Within PBEsol, the (110) facet of Pt2Mo-type MoNi2 [Immm] (6.3 Å film) is found to have a surface energy σ of 2.58 J/m2.
The (100) facet of TaW [Cmmm] (11.1 Å film) was studied in PBEsol (remark: doubtful: it includes the strain energy of another functional's geometry), where its surface energy σ equals 3.82 J/m2.
Within PBE, the (010) facet of SrCaPt2Cd [Imm2] (5.8 Å film) (remark: doubtful: it includes the strain energy of another functional's geometry) is found to have a surface energy σ of 0.79 J/m2.
Within LDA, the (010) facet of InSc2N3 [Immm] (4.5 Å film) (remark: doubtful: it includes the strain energy of another functional's geometry) is found to have a surface energy σ of 1.26 J/m2.
Within LDA, the (11-20) facet of ZrTaC2 [R-3m] (6.4 Å film) (remark: doubtful: it includes the strain energy of another functional's geometry) is found to have a surface energy σ of 3.83 J/m2.
Within PBE, the (001) facet of NaCl-type HfC (11.6 Å film) is found to have a surface energy σ of 1.73 J/m2. In experiments on HfC (phase not stated), the mean surface energy is 2.13 J/m² (1723 K, multiphase equilibrium).
Within PBE, the (100) facet of CoPdGe2 [Pmn21] (5.1 Å film) (remark: doubtful: it includes the strain energy of another functional's geometry) is found to have a surface energy σ of 1.30 J/m2.
Within r²SCAN, the (100) facet of BVS4 [I-4] (12.6 Å film) (remark: doubtful: it includes the strain energy of another functional's geometry) is found to have a surface energy σ of 0.31 J/m2.
The (101) facet of Th2Al [I4/mcm] (9.0 Å film) was studied in r²SCAN, where its surface energy σ equals 1.29 J/m2.
Within RPBE, the (11-20) facet of α-NaFeO2-type KBiS2 (6.1 Å film) (remark: doubtful: it includes the strain energy of another functional's geometry) is found to have a surface energy σ of 0.41 J/m2.
The (100) facet of ThCo2As2 [P4/nmm] (8.3 Å film) was studied in PBEsol, where its surface energy σ equals 1.46 J/m2.
Within PET-OMat-S (machine-learned potential), the (11-20) facet of GeSiCSn [P3m1] (7.5 Å film) is found to have a surface energy σ of 0.79 J/m2.
Within RPBE, the (11-20) facet of CdHgS2 [P3m1] (4.2 Å film) (remark: doubtful: it includes the strain energy of another functional's geometry) is found to have a surface energy σ of 0.09 J/m2.
The (11-20) surface of Ni2PAs [P-6m2] (3.5 Å film) was studied in PBEsol, where its surface energy σ equals 0.82 J/m2.
Within PBEsol, the (11-20) facet of CoNiSbI [P3m1] (5.9 Å film) is found to have a surface energy σ of 0.66 J/m2.
The (11-20) facet of AuGaSTe [R3m] (6.4 Å film) was studied in CHGNet 0.3.0 (machine-learned potential), where its surface energy σ equals -0.07 J/m2.